DFT results

| crystal | space group | system | theory | remark | result |
|---|---|---|---|---|---|
| Bi₂In₅Te(211) slab | I4/mcm | - | r2SCAN+rVV10 | - | work function 4.2 eV |
| Al₄C₃OTi₈ | P6₃/mmc | - | r2SCAN | - | B_0 151 GPa |
| B₂CoNb | Pnma | - | r2SCAN | - | mass density 7.51 g/cm³; decomposition energy ΔE_d (compound minus competing phases) 18 meV/atom; cohesion energy 6.49 eV atom⁻¹; Fermi-level density of states 0.37 per eV per atom |
| Au₂HgSe₃SiTe | Cm | - | r2SCAN+rVV10 | - | magnetization M 0.0 μ_B/atom |
| Ag2ZnSiTe4 | I-4 | - | r2SCAN+rVV10 | - | κ_L along a at room temperature (BTE, r2SCAN) 1.10 W m-1 K-1; lattice contribution to the thermal conductivity along b at room temperature (Boltzmann transport, r2SCAN meta-GGA) 1.10 W m-1 K-1; phonon thermal conductivity along the c axis at room temperature from r2SCAN Boltzmann transport calculations 0.96 W m-1 K-1; mean free path above which phonons carry half of the heat at room temperature (Boltzmann transport, r²SCAN) 36.2 nm; r2SCAN-BTE orientationally averaged lattice thermal conductivity at room temperature in the isotopically pure limit 1.06 W m-1 K-1; four-phonon (4ph) share of scattering among the phonons responsible for heat transport at room temperature from the Peierls–Boltzmann equation in r2SCAN 28.0 % |
| CdMgTe₄Zn₂ | I-4 | temperature: 900, bands: hse06, carriers: holes, doping: 19 | strained cells' stresses (r2SCAN+rVV10) | - | longitudinal modulus C_L as entered in AMSET 70 GPa |
| VWO5 | P4/n | - | r2SCAN+U+rVV10 | without scattering by spins | lattice thermal conductivity along the a axis at room temperature from the Boltzmann transport equation with r2SCAN+U 6.58 W m-1 K-1; b-axis κ_L at room temperature from the phonon BTE with r2SCAN+U 6.58 W m-1 K-1; c-axis lattice thermal conductivity at room temperature from the Boltzmann transport equation with r2SCAN+U 2.51 W m-1 K-1; directionally averaged isotopically pure lattice thermal conductivity κ_lat at room temperature from the Boltzmann transport equation with r²SCAN+U 5.25 W m-1 K-1; largest principal value of the r2SCAN+U+vdW lattice thermal conductivity tensor at room temperature 6.58 W m-1 K-1 |
| B₆CLi | Amm2 | - | r2SCAN | - | mean atomic volume 7 Å^3/atom |